Relaxed structures from a DFT study of Al(C2H5)(dmap) adsorbed on Al-terminated Ni2Al3(10-11)

They can include metastable forms and reference structures, such as a clean host or a free molecule. Learned potentials proposed many of the starting structures, and made any amorphous part.

A slab (Al97C7H17NNi48O), relaxed in rev-vdW-DF2 with the first 80 atoms held:
171
Lattice="14.4624 0 0 -5.5086 13.3723 0 0 0 27.5" pbc="T T F"
Al 3.022 0.398 6
Al 11.372 2.069 6
Al 5.26 3.741 6
Al -0.852 5.412 6
Al 7.498 7.084 6
Al 1.386 8.755 6
Al 9.737 10.427 6
Al 3.625 12.099 6
Al 5.679 1.039 6.107
Al 8.526 1.554 6.054
Al -0.432 2.711 6.107
Al 2.414 3.226 6.054
Al 7.918 4.382 6.107
Al 10.764 4.897 6.054
Al 1.806 6.054 6.107
Al 4.652 6.569 6.054
Al 10.156 7.725 6.107
Al -1.46 8.24 6.054
Al 4.044 9.397 6.107
Al 6.891 9.912 6.054
Al -2.068 11.068 6.107
Al 0.779 11.583 6.054
Al 6.283 12.74 6.107
Al -5.333 13.255 6.054
Ni 1.365 1.507 7.418
Ni 9.716 3.178 7.418
Ni 3.604 4.85 7.418
Ni -2.508 6.521 7.418
Ni 5.842 8.193 7.418
Ni -0.27 9.864 7.418
Ni 8.081 11.536 7.418
Ni 1.969 13.207 7.418
Ni 10.133 0.478 7.528
Ni 4.022 2.149 7.528
Ni 12.372 3.821 7.528
Ni 6.26 5.492 7.528
Ni 0.148 7.164 7.528
Ni 8.498 8.835 7.528
Ni 2.386 10.507 7.528
Ni -3.725 12.178 7.528
Al 5.819 0.945 8.839
Al -0.292 2.617 8.839
Al 8.058 4.288 8.839
Al 1.946 5.96 8.839
Al 10.296 7.631 8.839
Al 4.184 9.303 8.839
Al -1.928 10.974 8.839
Al 6.423 12.646 8.839
Al 2.973 0.43 8.892
Al 8.477 1.587 8.946
Al 11.324 2.102 8.892
Al 2.365 3.258 8.946
Al 5.212 3.773 8.892
Al 10.716 4.929 8.946
Al -0.9 5.445 8.892
Al 4.604 6.601 8.946
Al 7.45 7.116 8.892
Al -1.508 8.273 8.946
Al 1.338 8.788 8.892
Al 6.843 9.944 8.946
Al 9.689 10.459 8.892
Al 0.73 11.616 8.946
Al 3.577 12.131 8.892
Al -5.381 13.287 8.946
Ni 10.275 0.383 10.257
Ni 4.163 2.054 10.257
Ni 12.514 3.726 10.257
Ni 6.402 5.397 10.257
Ni 0.29 7.069 10.257
Ni 8.64 8.74 10.257
Ni 2.529 10.412 10.257
Ni -3.583 12.083 10.257
Ni 12.932 1.025 10.366
Ni 6.82 2.696 10.366
Ni 0.708 4.368 10.366
Ni 9.058 6.04 10.366
Ni 2.946 7.711 10.366
Ni -3.166 9.383 10.366
Ni 5.185 11.054 10.366
Ni -0.927 12.726 10.366
Al 2.496 3.174 11.647
Al 10.846 4.841 11.643
Al -1.392 8.184 11.644
Al 6.969 9.849 11.643
Al -5.249 13.198 11.648
Al 5.793 0.958 11.723
Al 8.606 1.512 11.65
Al -0.315 2.636 11.714
Al 8.024 4.315 11.73
Al 1.926 5.979 11.713
Al 4.744 6.522 11.65
Al 10.264 7.647 11.721
Al 1.265 8.807 11.718
Al -1.964 11.001 11.729
Al 0.862 11.518 11.694
Al 3.52 12.191 11.706
Al 6.394 12.66 11.718
Al 2.939 0.457 11.778
Al 11.293 2.122 11.79
Al 5.173 3.8 11.778
Al -0.931 5.468 11.79
Al 7.421 7.138 11.776
Al 4.101 9.361 11.799
Al 9.649 10.481 11.777
Ni 13.106 0.909 13.187
Ni 6.993 2.589 13.191
Ni 0.888 4.254 13.209
Ni 9.244 5.912 13.204
Ni 3.139 7.605 13.181
Ni -3.002 9.26 13.19
Ni 5.371 10.914 13.193
Ni -0.754 12.606 13.238
Ni 1.277 1.569 13.275
Ni 9.633 3.218 13.282
Ni 3.522 4.916 13.281
Ni -2.588 6.58 13.284
Ni 5.773 8.246 13.267
Ni -0.359 9.953 13.274
Ni 8.002 11.589 13.272
Ni 1.85 13.232 13.306
Al 1.465 8.835 14.339
Al 3.601 11.996 14.333
Al 8.781 1.336 14.423
Al 2.698 3.045 14.426
Al 11.052 4.699 14.421
Al 1.726 6.148 14.448
Al -1.155 8.075 14.412
Al 7.165 9.732 14.446
Al -5.095 13.092 14.442
Al 3.015 0.373 14.483
Al 5.594 1.122 14.472
Al 11.374 2.019 14.513
Al -0.518 2.764 14.47
Al 5.297 3.774 14.493
Al 7.887 4.403 14.507
Al -0.82 5.42 14.509
Al 4.877 6.431 14.466
Al 7.511 7.047 14.486
Al 10.088 7.768 14.482
Al 9.76 10.423 14.491
Al -2.13 11.082 14.505
Al 6.202 12.77 14.464
Al 4.148 9.351 14.749
Al 0.908 11.476 14.682
O 1.218 11.325 16.562
Al 2.54 9.955 16.75
H 3.819 12.846 17.038
H 2.848 6.803 17.072
H -0.837 13.02 17.145
H 1.633 13.273 17.14
H 0.748 8.224 17.307
H 5.135 11.729 17.451
C 1.179 12.357 17.573
C 1.684 8.493 17.831
C 4.242 12.233 17.846
C 2.525 7.228 18.04
C -0.248 12.648 17.997
N 3.267 11.214 18.296
H -0.728 11.734 18.38
H 1.975 6.432 18.57
H 3.449 7.426 18.609
H 4.525 12.89 18.688
H 5.24 0.049 18.781
H 1.348 8.891 18.809
C 2.01 11.859 18.759
H 4.768 9.902 18.982
H 1.431 11.098 19.304
C 3.885 10.42 19.382
H 2.233 12.69 19.454
H 3.172 9.676 19.753
H 4.197 11.079 20.21

A slab (Al97C7H17NNi48O), relaxed in rev-vdW-DF2 with the first 80 atoms held:
171
Lattice="14.4624 0 0 -5.5086 13.3723 0 0 0 27.5" pbc="T T F"
Al 3.022 0.398 6
Al 11.372 2.069 6
Al 5.26 3.741 6
Al -0.852 5.412 6
Al 7.498 7.084 6
Al 1.386 8.755 6
Al 9.737 10.427 6
Al 3.625 12.099 6
Al 5.679 1.039 6.107
Al 8.526 1.554 6.054
Al -0.432 2.711 6.107
Al 2.414 3.226 6.054
Al 7.918 4.382 6.107
Al 10.764 4.897 6.054
Al 1.806 6.054 6.107
Al 4.652 6.569 6.054
Al 10.156 7.725 6.107
Al -1.46 8.24 6.054
Al 4.044 9.397 6.107
Al 6.891 9.912 6.054
Al -2.068 11.068 6.107
Al 0.779 11.583 6.054
Al 6.283 12.74 6.107
Al -5.333 13.255 6.054
Ni 1.365 1.507 7.418
Ni 9.716 3.178 7.418
Ni 3.604 4.85 7.418
Ni -2.508 6.521 7.418
Ni 5.842 8.193 7.418
Ni -0.27 9.864 7.418
Ni 8.081 11.536 7.418
Ni 1.969 13.207 7.418
Ni 10.133 0.478 7.528
Ni 4.022 2.149 7.528
Ni 12.372 3.821 7.528
Ni 6.26 5.492 7.528
Ni 0.148 7.164 7.528
Ni 8.498 8.835 7.528
Ni 2.386 10.507 7.528
Ni -3.725 12.178 7.528
Al 5.819 0.945 8.839
Al -0.292 2.617 8.839
Al 8.058 4.288 8.839
Al 1.946 5.96 8.839
Al 10.296 7.631 8.839
Al 4.184 9.303 8.839
Al -1.928 10.974 8.839
Al 6.423 12.646 8.839
Al 2.973 0.43 8.892
Al 8.477 1.587 8.946
Al 11.324 2.102 8.892
Al 2.365 3.258 8.946
Al 5.212 3.773 8.892
Al 10.716 4.929 8.946
Al -0.9 5.445 8.892
Al 4.604 6.601 8.946
Al 7.45 7.116 8.892
Al -1.508 8.273 8.946
Al 1.338 8.788 8.892
Al 6.843 9.944 8.946
Al 9.689 10.459 8.892
Al 0.73 11.616 8.946
Al 3.577 12.131 8.892
Al -5.381 13.287 8.946
Ni 10.275 0.383 10.257
Ni 4.163 2.054 10.257
Ni 12.514 3.726 10.257
Ni 6.402 5.397 10.257
Ni 0.29 7.069 10.257
Ni 8.64 8.74 10.257
Ni 2.529 10.412 10.257
Ni -3.583 12.083 10.257
Ni 12.932 1.025 10.366
Ni 6.82 2.696 10.366
Ni 0.708 4.368 10.366
Ni 9.058 6.04 10.366
Ni 2.946 7.711 10.366
Ni -3.166 9.383 10.366
Ni 5.185 11.054 10.366
Ni -0.927 12.726 10.366
Al 8.611 1.498 11.644
Al 10.835 4.841 11.643
Al 4.717 6.511 11.633
Al 6.972 9.852 11.648
Al 0.864 11.541 11.638
Al -5.253 13.209 11.649
Al 5.772 0.979 11.742
Al -0.31 2.636 11.721
Al 2.511 3.166 11.693
Al 8.032 4.304 11.716
Al -0.957 5.462 11.75
Al 10.26 7.654 11.723
Al -1.38 8.186 11.653
Al 4.147 9.324 11.734
Al -1.955 10.993 11.706
Al 6.397 12.665 11.723
Al 2.921 0.456 11.751
Al 11.29 2.128 11.785
Al 5.175 3.81 11.755
Al 1.886 5.996 11.781
Al 7.411 7.133 11.783
Al 1.297 8.834 11.757
Al 9.654 10.487 11.78
Al 3.548 12.153 11.776
Ni 13.106 0.905 13.206
Ni 6.998 2.565 13.183
Ni 0.89 4.262 13.209
Ni 9.23 5.916 13.211
Ni 3.122 7.595 13.206
Ni -2.989 9.271 13.214
Ni 5.365 10.932 13.199
Ni -0.746 12.614 13.179
Ni 1.298 1.598 13.307
Ni 9.626 3.239 13.287
Ni 3.499 4.859 13.277
Ni -2.601 6.587 13.253
Ni 5.762 8.24 13.278
Ni -0.368 9.942 13.254
Ni 8.006 11.598 13.286
Ni 1.905 13.252 13.271
Al 3.108 0.492 14.418
Al 8.784 1.379 14.439
Al 5.203 3.613 14.424
Al 11.067 4.715 14.416
Al -0.799 5.459 14.427
Al 4.947 6.327 14.369
Al -1.195 8.08 14.441
Al 7.147 9.738 14.437
Al 1.034 11.405 14.428
Al -5.014 13.082 14.415
Al 5.702 1.02 14.549
Al 11.38 2.05 14.501
Al -0.531 2.784 14.457
Al 7.79 4.429 14.466
Al 7.523 7.078 14.504
Al 10.106 7.758 14.49
Al 1.386 8.749 14.452
Al 3.988 9.421 14.506
Al 9.749 10.408 14.496
Al -2.158 11.165 14.457
Al 3.647 12.068 14.49
Al 6.221 12.777 14.488
Al 2.503 3.15 14.72
Al 1.872 6.103 14.665
O 2.2 3.386 16.6
H 4.593 4.828 17.032
Al 1.517 5.104 16.98
H 2.437 0.705 17.191
H 3.999 2.614 17.265
H -1.061 6.88 17.43
H -0.843 4.357 17.547
H 4.347 6.514 17.554
C 2.972 2.755 17.653
C 4.355 5.469 17.893
C 2.381 1.409 18.034
C -0.137 5.008 18.097
H 1.325 1.524 18.324
N 3.023 5.124 18.439
C -0.817 6.361 18.372
H 5.134 5.339 18.665
H 2.938 0.97 18.877
C 2.981 3.7 18.864
H -1.758 6.256 18.937
H -0.169 7.047 18.945
H 0.042 4.477 19.052
H 2.697 7.058 19.217
H 2.055 3.562 19.443
H 3.838 3.467 19.523
C 2.715 6.019 19.576
H 1.731 5.767 19.989
H 3.482 5.925 20.362

A slab (Al97C7H17NNi48O), relaxed in rev-vdW-DF2 with the first 80 atoms held:
171
Lattice="14.4624 0 0 -5.5086 13.3723 0 0 0 27.5" pbc="T T F"
Al 3.022 0.398 6
Al 11.372 2.069 6
Al 5.26 3.741 6
Al -0.852 5.412 6
Al 7.498 7.084 6
Al 1.386 8.755 6
Al 9.737 10.427 6
Al 3.625 12.099 6
Al 5.679 1.039 6.107
Al 8.526 1.554 6.054
Al -0.432 2.711 6.107
Al 2.414 3.226 6.054
Al 7.918 4.382 6.107
Al 10.764 4.897 6.054
Al 1.806 6.054 6.107
Al 4.652 6.569 6.054
Al 10.156 7.725 6.107
Al -1.46 8.24 6.054
Al 4.044 9.397 6.107
Al 6.891 9.912 6.054
Al -2.068 11.068 6.107
Al 0.779 11.583 6.054
Al 6.283 12.74 6.107
Al -5.333 13.255 6.054
Ni 1.365 1.507 7.418
Ni 9.716 3.178 7.418
Ni 3.604 4.85 7.418
Ni -2.508 6.521 7.418
Ni 5.842 8.193 7.418
Ni -0.27 9.864 7.418
Ni 8.081 11.536 7.418
Ni 1.969 13.207 7.418
Ni 10.133 0.478 7.528
Ni 4.022 2.149 7.528
Ni 12.372 3.821 7.528
Ni 6.26 5.492 7.528
Ni 0.148 7.164 7.528
Ni 8.498 8.835 7.528
Ni 2.386 10.507 7.528
Ni -3.725 12.178 7.528
Al 5.819 0.945 8.839
Al -0.292 2.617 8.839
Al 8.058 4.288 8.839
Al 1.946 5.96 8.839
Al 10.296 7.631 8.839
Al 4.184 9.303 8.839
Al -1.928 10.974 8.839
Al 6.423 12.646 8.839
Al 2.973 0.43 8.892
Al 8.477 1.587 8.946
Al 11.324 2.102 8.892
Al 2.365 3.258 8.946
Al 5.212 3.773 8.892
Al 10.716 4.929 8.946
Al -0.9 5.445 8.892
Al 4.604 6.601 8.946
Al 7.45 7.116 8.892
Al -1.508 8.273 8.946
Al 1.338 8.788 8.892
Al 6.843 9.944 8.946
Al 9.689 10.459 8.892
Al 0.73 11.616 8.946
Al 3.577 12.131 8.892
Al -5.381 13.287 8.946
Ni 10.275 0.383 10.257
Ni 4.163 2.054 10.257
Ni 12.514 3.726 10.257
Ni 6.402 5.397 10.257
Ni 0.29 7.069 10.257
Ni 8.64 8.74 10.257
Ni 2.529 10.412 10.257
Ni -3.583 12.083 10.257
Ni 12.932 1.025 10.366
Ni 6.82 2.696 10.366
Ni 0.708 4.368 10.366
Ni 9.058 6.04 10.366
Ni 2.946 7.711 10.366
Ni -3.166 9.383 10.366
Ni 5.185 11.054 10.366
Ni -0.927 12.726 10.366
Al 8.599 1.492 11.636
Al -1.38 8.199 11.641
Al 6.976 9.861 11.647
Al 0.863 11.525 11.644
Al -5.247 13.217 11.643
Al 5.776 0.972 11.736
Al 2.504 3.161 11.695
Al 5.167 3.81 11.749
Al 8.028 4.308 11.71
Al 10.844 4.84 11.657
Al -0.942 5.493 11.739
Al 1.918 5.968 11.727
Al 4.728 6.512 11.651
Al 10.264 7.655 11.717
Al 4.157 9.323 11.723
Al -1.955 10.994 11.719
Al 6.393 12.669 11.727
Al 2.93 0.451 11.758
Al 11.266 2.121 11.754
Al -0.346 2.658 11.781
Al 7.412 7.14 11.78
Al 1.302 8.808 11.784
Al 9.656 10.489 11.783
Al 3.545 12.151 11.779
Ni 13.104 0.914 13.188
Ni 6.999 2.571 13.179
Ni 0.87 4.236 13.219
Ni 9.223 5.923 13.206
Ni 3.12 7.598 13.193
Ni -2.987 9.267 13.21
Ni 5.37 10.934 13.208
Ni -0.739 12.605 13.182
Ni 1.325 1.601 13.283
Ni 9.613 3.239 13.254
Ni 3.498 4.878 13.319
Ni -2.61 6.581 13.255
Ni 5.757 8.242 13.285
Ni -0.356 9.92 13.283
Ni 8.009 11.598 13.282
Ni 1.898 13.253 13.277
Al 3.096 0.464 14.434
Al 8.796 1.382 14.425
Al 11.385 2.084 14.448
Al 5.23 3.648 14.414
Al -0.885 5.344 14.405
Al 4.913 6.363 14.427
Al -1.177 8.031 14.413
Al 7.172 9.731 14.428
Al 1.036 11.411 14.438
Al -5.04 13.107 14.406
Al 5.674 1.042 14.53
Al 7.816 4.42 14.469
Al 10.989 4.73 14.46
Al 1.703 6.118 14.462
Al 7.507 7.064 14.497
Al 10.083 7.777 14.478
Al 1.41 8.753 14.504
Al 3.987 9.435 14.49
Al 9.767 10.436 14.502
Al -2.138 11.148 14.476
Al 3.656 12.086 14.492
Al 6.231 12.796 14.488
Al -0.464 2.658 14.675
Al 2.545 3.165 14.714
O 2.242 3.155 16.603
Al 0.604 2.29 16.961
H 4.837 4.029 17.12
H 0.39 5.389 17.11
H 2.617 5.108 17.186
H 8.114 12.86 17.273
H 1.641 0.021 17.442
C 2.72 4.085 17.603
H -1.212 4.839 17.649
C 0.896 0.613 18.008
C 4.17 3.827 17.971
C -0.177 5.013 17.974
C 8.593 13.127 18.231
H 4.307 2.778 18.276
N 0.403 3.74 18.461
H 13.333 0.283 18.821
C 1.829 3.924 18.84
H 4.476 4.487 18.799
H -0.159 5.772 18.777
H 8.811 12.18 18.752
H 1.391 0.818 18.978
H 13.039 3.082 19.286
H 2.138 3.02 19.388
H 1.942 4.794 19.513
C -0.39 3.258 19.613
H 0.032 2.318 19.988
H -0.393 4.01 20.42

A slab (Al97C7H17NNi48O), relaxed in rev-vdW-DF2 with the first 80 atoms held:
171
Lattice="14.4624 0 0 -5.5086 13.3723 0 0 0 27.5" pbc="T T F"
Al 3.022 0.398 6
Al 11.372 2.069 6
Al 5.26 3.741 6
Al -0.852 5.412 6
Al 7.498 7.084 6
Al 1.386 8.755 6
Al 9.737 10.427 6
Al 3.625 12.099 6
Al 5.679 1.039 6.107
Al 8.526 1.554 6.054
Al -0.432 2.711 6.107
Al 2.414 3.226 6.054
Al 7.918 4.382 6.107
Al 10.764 4.897 6.054
Al 1.806 6.054 6.107
Al 4.652 6.569 6.054
Al 10.156 7.725 6.107
Al -1.46 8.24 6.054
Al 4.044 9.397 6.107
Al 6.891 9.912 6.054
Al -2.068 11.068 6.107
Al 0.779 11.583 6.054
Al 6.283 12.74 6.107
Al -5.333 13.255 6.054
Ni 1.365 1.507 7.418
Ni 9.716 3.178 7.418
Ni 3.604 4.85 7.418
Ni -2.508 6.521 7.418
Ni 5.842 8.193 7.418
Ni -0.27 9.864 7.418
Ni 8.081 11.536 7.418
Ni 1.969 13.207 7.418
Ni 10.133 0.478 7.528
Ni 4.022 2.149 7.528
Ni 12.372 3.821 7.528
Ni 6.26 5.492 7.528
Ni 0.148 7.164 7.528
Ni 8.498 8.835 7.528
Ni 2.386 10.507 7.528
Ni -3.725 12.178 7.528
Al 5.819 0.945 8.839
Al -0.292 2.617 8.839
Al 8.058 4.288 8.839
Al 1.946 5.96 8.839
Al 10.296 7.631 8.839
Al 4.184 9.303 8.839
Al -1.928 10.974 8.839
Al 6.423 12.646 8.839
Al 2.973 0.43 8.892
Al 8.477 1.587 8.946
Al 11.324 2.102 8.892
Al 2.365 3.258 8.946
Al 5.212 3.773 8.892
Al 10.716 4.929 8.946
Al -0.9 5.445 8.892
Al 4.604 6.601 8.946
Al 7.45 7.116 8.892
Al -1.508 8.273 8.946
Al 1.338 8.788 8.892
Al 6.843 9.944 8.946
Al 9.689 10.459 8.892
Al 0.73 11.616 8.946
Al 3.577 12.131 8.892
Al -5.381 13.287 8.946
Ni 10.275 0.383 10.257
Ni 4.163 2.054 10.257
Ni 12.514 3.726 10.257
Ni 6.402 5.397 10.257
Ni 0.29 7.069 10.257
Ni 8.64 8.74 10.257
Ni 2.529 10.412 10.257
Ni -3.583 12.083 10.257
Ni 12.932 1.025 10.366
Ni 6.82 2.696 10.366
Ni 0.708 4.368 10.366
Ni 9.058 6.04 10.366
Ni 2.946 7.711 10.366
Ni -3.166 9.383 10.366
Ni 5.185 11.054 10.366
Ni -0.927 12.726 10.366
Al 8.608 1.499 11.644
Al 2.501 3.177 11.644
Al 6.97 9.856 11.646
Al 0.856 11.544 11.641
Al -5.248 13.199 11.648
Al 5.792 0.969 11.723
Al -0.317 2.639 11.72
Al 8.02 4.31 11.731
Al 10.833 4.839 11.65
Al -0.978 5.474 11.705
Al 4.73 6.502 11.655
Al 10.273 7.652 11.724
Al -1.369 8.188 11.695
Al 1.291 8.85 11.715
Al 4.158 9.315 11.714
Al -1.966 10.999 11.727
Al 6.398 12.66 11.713
Al 2.939 0.458 11.778
Al 11.294 2.122 11.79
Al 5.179 3.792 11.775
Al 1.86 6.015 11.799
Al 7.41 7.142 11.777
Al 9.651 10.482 11.778
Al 3.544 12.15 11.791
Ni 13.107 0.907 13.188
Ni 7.009 2.574 13.204
Ni 0.91 4.25 13.196
Ni 9.223 5.92 13.19
Ni 3.115 7.575 13.182
Ni -2.991 9.268 13.238
Ni 5.36 10.931 13.206
Ni -0.749 12.62 13.193
Ni 1.288 1.559 13.272
Ni 9.648 3.239 13.282
Ni 3.529 4.895 13.268
Ni -2.576 6.622 13.308
Ni 5.75 8.243 13.28
Ni -0.389 9.915 13.269
Ni 7.989 11.593 13.275
Ni 1.885 13.258 13.285
Al -0.768 5.473 14.331
Al 1.338 8.651 14.332
Al 8.821 1.362 14.422
Al 2.687 3.041 14.446
Al 11.061 4.745 14.423
Al 7.164 9.717 14.425
Al 1.055 11.358 14.403
Al -5.087 13.093 14.439
Al 3.037 0.382 14.493
Al 5.616 1.087 14.483
Al 11.421 2.088 14.513
Al -0.488 2.772 14.467
Al 5.302 3.751 14.484
Al 7.891 4.4 14.51
Al 4.852 6.425 14.479
Al 7.478 7.033 14.49
Al 10.046 7.77 14.476
Al 3.927 9.434 14.451
Al 9.753 10.438 14.483
Al -2.111 11.124 14.499
Al 3.633 12.065 14.511
Al 6.201 12.799 14.468
Al -1.312 8.165 14.682
Al 1.886 5.977 14.755
O -1.049 7.942 16.559
Al 0.724 7.244 16.76
H -1.486 5.015 17.011
H -3.387 9.238 17.129
H -2.71 6.855 17.155
H 2.691 8.804 17.163
H 0.664 10.384 17.268
H 0.012 4.179 17.463
C -2.024 7.618 17.576
C -0.786 4.834 17.837
C 1.808 8.587 17.794
C -2.819 8.845 17.985
C 1.125 9.914 18.155
N -0.192 6.105 18.311
H -2.147 9.635 18.351
H 1.829 10.648 18.58
H -1.324 4.333 18.663
H 2.235 8.125 18.704
C -1.252 7.042 18.766
H 10.923 8.589 18.777
H 0.315 9.782 18.892
H 1.578 5.2 19.018
H -0.752 7.864 19.302
C 0.745 5.798 19.414
H -1.942 6.537 19.468
H 1.141 6.728 19.836
H 0.231 5.225 20.204
